{"formula": "L12-ordered Fe3Pt", "case": "V_Fe^{0} (site 1 of 2), supercell size: 32 atoms, chemical potential limit: Fe-rich", "xc": "PBEsol", "formation enthalpy [eV]": 1.60}
{"formula": "Ta2WC3", "sg": "P2_1/m, No. 11", "case": "W_Ta^{0} (site 2 of 2), 24-atom supercell, referenced to the pure elements", "xc": "PW91", "remark": "doubtful: it includes the strain energy of another functional's geometry", "formation enthalpy [eV]": 1.63}
{"formula": "Al3As2Sb", "sg": "P3m1, No. 156", "case": "Al_Sb^{0}, 24-atom supercell, referenced to the pure elements", "xc": "LDA", "remark": "doubtful", "formation enthalpy [eV]": 2.01}
{"formula": "Pb3Si2C3", "case": "V_C^{0} (site 2 of 3) in a sheet, 32-atom supercell, referenced to the pure elements", "xc": "PBE", "formation enthalpy [eV]": -1.90}
{"formula": "YScO3", "sg": "R3c, No. 161", "case": "Y_Sc^{0}, 30-atom supercell, referenced to the pure elements", "xc": "LDA", "remark": "doubtful: it includes the strain energy of another functional's geometry", "formation enthalpy [eV]": 0.24}
{"formula": "ThFe4Al8", "sg": "C2/m, No. 12", "case": "V_Al^{0} (10-fold site), 26-atom supercell, referenced to the pure elements", "xc": "PBEsol", "remark": "doubtful: it relaxed to a cell whose proportions differ from the given one's by over 8%", "formation enthalpy [eV]": 2.73}
{"formula": "ordered In0.5Ga0.25Al0.25Sb", "sg": "Pm, No. 6", "case": "V_Al^{0}, 32-atom supercell, referenced to the pure elements", "xc": "PET-MAD-S 1.6+D3(BJ) (machine-learned potential)", "formation enthalpy [eV]": 2.45}
{"formula": "tetragonal LaNbO4", "case": "Nb_i^{0}, 24-atom supercell, referenced to the pure elements", "xc": "r²SCAN", "formation enthalpy [eV]": 3.02}